Q: What does DFT (PBEsol) give for Al2GaIn3N6 in P3m1 (+2.4% biaxial (0001) strain at constant perpendicular cell length)?
A: The energy relative to the unstrained cell is 16.32 meV/atom and the mean in-plane stress, positive in tension is 7.925 GPa.

Task: estimate the B1WC result for N2TiZn in P3m1.
Answer: calculated smallest direct gap 2.515 eV

Q: What does DFT (r2SCAN) give for Ge4Si5Sn in Imm2?
A: The density is 4.072 g/cm³, the mean distance to the nearest neighbour is 2.419 Å, the lattice constant a is 3.984 Å, the lattice constant b is 19.95 Å, the lattice constant c is 5.640 Å and the mean distance from Ge to its 4 nearest neighbours is 2.414 Å.

Q: What does LDA (VWN) give for S3SeSnTi in Pm?
A: The density of states within about 0.2 eV of the Fermi level is 0.294 states/eV per atom.

Task: estimate the DFT (r2SCAN) result for BaAg2SnTe4 in I222 (remark: without LO-TO splitting).
Answer: highest zone-center phonon 186 cm⁻¹

Task: estimate the SevenNet-l3i5 (machine-learned potential) result for tetragonal As2BaNi2.
Answer: formation energy -0.68 eV per atom

Q: What does hybrid DFT (HSE06) give for Ta4Nb2V in Cmmm?
A: The transverse speed of sound in a polycrystal is 2.199 km/s and the elastic Debye temperature is 283.2 K.

Q: What does r2SCAN+rVV10 give for Sc4Se4TeS in C2/m?
A: The volume is 24.7 Å³ per atom.

Q: What does DFT (PBEsol) give for C3GeMo3Sn in Amm2?
A: The volume is 15.5 Å³ per atom.

Q: What does DFT (r2SCAN) give for Ga3AlAs3Sb in R3m?
A: The electron effective mass is 0.05 electron masses.

Q: What does hybrid DFT (HSE06) give for AuPd2Sn in Fm-3m?
A: The density of states within about 0.2 eV of the Fermi level is 0.302 states/eV per atom and the mean Fermi velocity is 12.15 10⁵ m/s.

Task: estimate the DFT (r2SCAN) result for HfCu3Se3S in R3m.
Answer: formation energy -0.65 eV per atom